β-Si₃N₄ (space group P6₃/m), substitutional arsenic on the silicon site (As_Si), charge state -1, As relaxed off-center, resembling an interstitial–vacancy pair by HSE06 (partly with r2SCAN force constants) + T-matrix (remark: not checked against measurements; the defect's scattering is probably a little low; a charged defect's resonance can depend on the cell's size; this method makes the pure crystal's conductivity far too high) -> lowest resonant phonon-scattering frequency (sharp or broad, from the scattering phase shifts) 4.4 THz
an O vacancy near the interface of nitrided SiO2 on the polar faces of 4H-SiC, 2.3 Å into the amorphous SiO2 from interface 1, the Si face, (0001), of 4H-SiC against nitrided SiO2, total charge 0, reaction: among the atoms of Si-Si + HF, a step that breaks Si-Si and F-H and forms Si-H, Si-H and Si-F by r2SCAN (remark: one path at one site in one model; a more direct path may be much lower; not checked against measurements) -> energy of the transition state relative to the neutral site alone and HF in the gas 1.60 eV
rhombohedral AlLaO₃ (space group R3̄c), strontium-strontium pair (Sr_La–Sr_La), lowest-energy configuration for each charge state by DD-r2SCAN (remark: the pair may not be bound; not checked against measurements) -> transition level above valence band (0/-2) 0.71 eV
β-Ga₂O₃ (space group C2/m), substitutional cadmium on the gallium site (Cd_Ga), lowest-energy configuration for each charge state by r2SCAN (remark: not checked against measurements) -> lowest principal value of the elastic dipole (positive if it expands the crystal) (charge -1, Fermi level at the valence band top) 11.6 eV, middle principal value of the elastic dipole (positive if it expands the crystal) (charge -1, Fermi level at the valence band top) 12.6 eV, highest principal value of the elastic dipole (positive if it expands the crystal) (charge -1, Fermi level at the valence band top) 15.3 eV
YF3(010) with one added YF3 unit, reaction YCl3* → YCl3(g) at the added Y atom (originally bonded to 6 F), 1.66 nm² cell by r2SCAN+rVV10 (remark: not checked against measurements; a state may be metastable) -> desorption energy of the etch product 2.99 eV
a free-standing (100) film of 6 cation layers cut from polar orthorhombic (Pca21) HfO2, polar axis c, with 1 × (3 O replaced by 2 N) on each face per 25 Å² cell by LDA on r2SCAN+rVV10 geometries (remark: not checked against measurements; the bare film is only metastable) -> energy change from the bare film (per 3 O replaced by 2 N, taking up NH3 and giving off H2O, negative if favorable) 5.157 eV
cation–anion codoped Pca2₁ Hf₀.₅Zr₀.₅O₂ (Al on 3.12% of cation sites, H on 1.56% of anion sites), zero stress, one Zr₁₆Hf₁₅AlO₆₃H SQS supercell, coherent switching path through the t-phase by r2SCAN+rVV10 (remark: not checked against measurements) -> switching barrier 52.6 meV per formula unit, energy of the reversed state relative to the start, with the dopants left in place 15.2 meV per formula unit, spontaneous polarization (half the charge switched along c) 51.7 μC/cm²
W (space group Im3̄m), manganese-vacancy complex (Mn_W–V_W), lowest-energy structure on the migration pathway by RPBE -> local moment on the solute 2.5 μB, change in the total moment from the defect 2.1 μB
lone Pd ad-atom on Mo(211) by transition-state theory on RPBE with r2SCAN+rVV10's prefactor (remark: the same calculation in r2SCAN+rVV10 missed its lab check on barriers; the prefactor is assumed, and may be tenfold off) -> rate per path of exchange with a surface atom (25 °C) 6.2e-15 s⁻¹, rate per path of exchange with a surface atom (100 °C) 1.2e-09 s⁻¹, rate per path of exchange with a surface atom (250 °C) 0.0014 s⁻¹, rate per path of exchange with a surface atom (400 °C) 3.1 s⁻¹
an α-In2Se3-type monolayer of Ga2SeTe2 (Se-Ga-Te-Ga-Te from the bottom), the polar form is the one with its fourfold metal below, in the reversed form with its fourfold metal above, on the polar form's lattice by r2SCAN (remark: not checked against measurements; the polar form is unstable) -> valence band maximum relative to the vacuum above -4.381 eV, conduction band minimum relative to the vacuum above -3.797 eV
bare hexagonal-structure La₂O₃(0001) slab, band of the Si-O stretch of O bonded to three La and Si (mixed with the symmetric N-C stretch of CH3 bonded to N; the higher in wavenumber of 2 such; one mode per cell) at the reacting site after the step SiMe3(NMe2) → SiMe3* + NMe2*, slab model with a cell area of 1.2 nm² by PBEsol (remark: not checked against measurements; the product may have lower forms) -> infrared intensity (per cell, field normal to the surface) 110 km/mol
amorphous In-Ga-Zn oxide (In:Ga:Zn = 2:3:1), H on metal at an O vacancy holding one H (charge +1) by HSE06 on r2SCAN geometries (remark: such values missed their lab check, which had only other elements; a learned potential made the glass; some sites include a lasting rearrangement of the glass) -> size of the quadrupole coupling C_Q of ²H (mean over 24 sites) 0.067 MHz, size of the quadrupole coupling C_Q of ²H (lowest of 24 sites) 0.026 MHz, size of the quadrupole coupling C_Q of ²H (highest of 24 sites) 0.102 MHz, scatter (1σ) of the size of the quadrupole coupling C_Q of ²H (over 24 sites) 0.019 MHz, size of the quadrupole coupling C_Q of ²H (mean over the 3 sites where it's bonded to 2 Ga) 0.076 MHz, size of the quadrupole coupling C_Q of ²H (mean over the 15 sites where it's bonded to 1 In and 1 Ga) 0.073 MHz
SiC (space group P63mc), interstitial Li at the Si core of the Frank partial of vacancy type, 4H polytype, Burgers vector 1/4[0001], line along ⟨11-20⟩, fault plane (0001), lowest core structure found, one defect per 12.3 Å of line by r2SCAN -> distance from Li to its nearest atom (at the core, charge +1) 2.12 Å, Löwdin charge of Li (at the core, charge +1) 0.76 e, distance of its best site from the core's centre (charge +1) 1.1 Å, excess Voronoi volume of its best site in the clean core (charge +1) 12.2 %
the aqueous cleavage of the Si-H bond of SiH(GeH3)2-H (a cluster model of SiGe) by acid hydrolysis with H3O⁺, 3 further explicit waters, etchant at 1 mol/L, direct path with no adduct by ωB97M-V/SMD//B3LYP-D4 (remark: this method missed its lab check; probably too high, as the hydronium must stay beside the bond) -> gas-phase electronic part of the Gibbs energy barrier at 25 °C 80.3 kJ/mol, continuum solvation part of the Gibbs energy barrier at 25 °C 0.6 kJ/mol, zero-point part of the Gibbs energy barrier at 25 °C 1.2 kJ/mol, thermal enthalpy part of the Gibbs energy barrier at 25 °C -1.4 kJ/mol, entropic (-TΔS) part of the Gibbs energy barrier at 25 °C 55.3 kJ/mol
the reaction Ni(Me-amd)* → Ni(CH3NC(CH3)NCH2)* + H* on Al-terminated NiAl(100), Me-amd: N,N'-dimethylacetamidinate by r2SCAN+rVV10//rev-vdW-DF2 (remark: this method puts whole depositions too far uphill) -> reaction energy (each species adsorbed separately) -0.19 eV
Hf on Zn's site with added H near the interface of amorphous Al2O3 on amorphous InGaZn4O7, 2.3 Å into the amorphous InGaZn4O7 from interface 1 by r2SCAN (remark: one site in one model; one charge is only metastable; not checked against measurements) -> transition level above valence band of amorphous InGaZn4O7 (+2/+1) -1.00 eV
the gas-phase protolysis RuCl2(CO)3 + N2H4 → Ru(NH2NH)Cl(CO)3 + HCl by ωB97M-V//ωB97X-D3(BJ) (remark: this method missed its lab check on activation energies) -> transition-state enthalpy at 298 K (relative to the separated reactants, singlet path, step 2 of 2) -52.0 kJ/mol
short-circuited W(110)/Hf₀.₅Zr₀.₅O₂(001)/W(110) capacitor with a polar Pca2_1 film, 8 cation layers thick, ordered cation sublattice, bcc W matched to the film's in-plane cell, single-domain model with abrupt interfaces, polarization taken relative to cubic fluorite, Ru-substituted first electrode plane at the top interface, polarization pointing away from that interface by LDA on r2SCAN+rVV10 geometries (remark: not checked against measurements) -> shift of the top interface's electron barrier from the unmodified interface's 0.38 eV
substitutional fluorine impurity (F_O) in an amorphous oxide of In and Ga in the atomic ratio 3:1, Q = +1, fluoride ion, CN = 3, r(In–F) = 2.21/2.36/2.58 Å by r2SCAN (remark: a learned potential made the glass) -> highest harmonic wavenumber of the defect's atoms, with the host held 321 cm-1, Bader charge of that F -0.82 e
GaF3(01-12) at its fivefold site, reaction Ga(acnac)* + 2 F* → Ga vacancy + GaF2(acnac)(g) (acnac = 4-iminopent-2-en-2-olate) at a top Ga atom (originally bonded to 5 F), 2.01 nm² cell by HSE06-D3(BJ)//r2SCAN+rVV10 (remark: not checked against measurements) -> desorption energy of the etch product 4.33 eV
bare silicon (001) surface with a 2×1 reconstruction, band of the Ge-O stretch of OH bonded to Ge (one mode per cell) at the reacting site after the step H2O(g) → OH* + H* (at neighbouring atoms of two dimers in one row (bare Ge and bare Ge)), slab model with a cell area of 2.4 nm² by r2SCAN+rVV10 (remark: the product may have lower forms) -> mean length of the stretching bonds 1.807 Å, Cartesian force constant between the bond's two atoms (along the bond) 18.4 eV/Å²
adsorbed SiHCH₃ on Ni–Si-terminated NiSi(010) (lattice constants ordered b < a < c) by rev-vdW-DF2 (remark: this method missed its lab check; some starts fell apart, so it may be short-lived) -> formation energy (against CH4(g), SiH4(g) and H2(g)) -1.02 eV
intermediate 1 in the scission of the Si-Ge bond of SiGe (cluster model SiH₂(GeH₃)-GeH₃) by the HF₂⁻ anion in an aqueous medium, no further explicit waters, etchant at 1 mol/L, associative path; at this point: adduct by ωB97M-V/SMD//B3LYP-D4 -> Si-Ge Wiberg bond order (bond to the leaving group) 0.95, intrinsic atomic orbital charge on the central Si 0.63 e, intrinsic atomic orbital charge on the leaving Ge 0.17 e, Si-F Wiberg bond order (new bond) 0.37
amorphous In-Ga-Zn oxide (In:Ga:Zn = 1:3:2), O atom (neighbours Ga at 1.86 Å (which has 4 O), Ga at 1.92 Å (5 O), In at 2.13 Å (5 O)), defect-free, quenched sample 7, 1 eV broadening, energy scale calibrated to ZnO's measured peak by LAK with a full core hole on r2SCAN geometries (remark: such values missed their lab check; a learned potential made the glass) -> onset of the O K-edge absorption (where the cross-section reaches 0.25 Mb) 532.39 eV, centroid of the O K-edge absorption (over 528 to 548 eV) 538.46 eV, peak energy of the O K-edge absorption (the only peak) 536.9 eV
H-terminated Ge(111), neutral N atom on Ge's site, 1.25 nm² simulation cell by r2SCAN+rVV10 (remark: this method missed its lab check) -> segregation energy from the eighth atomic layer to the top atomic layer (negative if favourable) -1.35 eV, segregation energy from the eighth atomic layer to the second atomic layer (negative if favourable) -0.59 eV, segregation energy from the eighth atomic layer to the third atomic layer (negative if favourable) -0.29 eV, segregation energy from the eighth atomic layer to the fourth atomic layer (negative if favourable) -0.05 eV, segregation energy from the eighth atomic layer to the top atomic layer, with that site's H gone to the gas as ½ H2 (negative if favourable) -0.80 eV
wurtzite GaN (space group P6₃mc), zinc-beryllium pair (Zn_Ga–Beᵢ), charge +1, Cs symmetry, local vibrational mode: the highest of 7 by RPBE at r2SCAN's lattice -> harmonic wavenumber 893 cm-1
NH₃* → NH₂* + H* on Ir(211) at an hfac precoverage of 1.6 nm⁻², 1.82 nm² cell, hfac: hexafluoroacetylacetonate by harmonic transition-state theory on r2SCAN+rVV10//rev-vdW-DF2 (remark: the same calculation in rev-vdW-DF2 missed its lab check on clean surfaces' barriers) -> log10 of the forward rate constant in s⁻¹ (200 °C) 2.4, log10 of the forward rate constant in s⁻¹ (300 °C) 4.3, log10 of the forward rate constant in s⁻¹ (400 °C) 5.6, log10 of the backward rate constant in s⁻¹ (300 °C, per site at unit coverages) 0.0
AlSc (space group Pm3̄m), isolated [100] nanowire with a diameter of 1.52 nm, made, wire stoichiometry Al₁₆Sc₁₆, 32 atoms in the 1D unit cell by r2SCAN -> share of the bulk's bonds lost in the ideal cut (bonds of up to 3.51 Å) 19 %, share of undercoordinated atoms in the ideal cut 62 %
amorphous InGaZnO4 with 6.9 OH per nm², band of the skeletal bend at O bonded to Al, C and Ga (mixed with the Al-O stretch of O bonded to Al, C and Ga; one mode per cell) at the reacting site before the step O-AlMe(OiPr)* + H2O → O-Al(OH)(OiPr)* + CH4 (earlier: AlMe2(OiPr) monomer binds at O-H and loses Me as CH4), 1.2 nm² cell by PBEsol (remark: not checked against measurements; one small patch, and a learned potential made the glass) -> infrared intensity (per cell, field normal to the surface) 0.0 km/mol
GaP (space group F4̄3m), Ni substituting for Ga at an undissociated screw dislocation, Burgers vector 1/2⟨110⟩, line along ⟨110⟩, core structure: glide set, reconstructed with a double period, one defect per 15.4 Å of line by r2SCAN (remark: not checked against measurements) -> transition level above the bulk valence band (+1/0, at the core) 0.39 eV, transition level above the bulk valence band (0/-1, at the core) 0.44 eV, transition level above the bulk valence band (-1/-2, at the core) 1.18 eV, transition level above the bulk valence band (0/-1, in the bulk) 0.47 eV, transition level above the bulk valence band (-1/-2, in the bulk) 1.31 eV
the gas-phase reaction MoH2Cp2 + SiH(OSiH3)3 → MoH(Si(OSiH3)3)Cp2 + H2, second reactant: a molecular model of a hydride; surface modeled: silica by transition-state theory with Eckart tunneling on ωB97M-V//ωB97X-D3(BJ) (remark: not checked against measurements) -> log10 of the rate constant in cm³ molecule⁻¹ s⁻¹ (100 °C, high-pressure limit) -39.8, log10 of the rate constant in cm³ molecule⁻¹ s⁻¹ (200 °C, high-pressure limit) -34.5, log10 of the rate constant in cm³ molecule⁻¹ s⁻¹ (300 °C, high-pressure limit) -31.0, log10 of the rate constant in cm³ molecule⁻¹ s⁻¹ (400 °C, high-pressure limit) -28.5
amorphous GaZnO_x (Ga/Zn = 5/1), O atom (neighbours Ga at 1.86 Å (which has 4 O), Ga at 1.87 Å (4 O), Zn at 1.97 Å (4 O); 2.23 Å from the defect) at an O vacancy (charge +2; the missing O was bonded to 2 Ga and 1 Zn; nearest metals Ga at 2.0 Å, Zn at 2.4 Å, Ga at 2.9 Å, Ga at 3.0 Å and Ga at 3.1 Å), smeared by 1 eV, energy axis anchored to the peak position measured for ZnO by LAK with a full core hole on r2SCAN geometries (remark: not checked against measurements; a learned potential made the glass; includes a lasting rearrangement of the glass) -> peak cross-section of the O K-edge absorption (1st of 2 peaks) 1.38 Mb, peak cross-section of the O K-edge absorption (2nd of 2 peaks) 1.04 Mb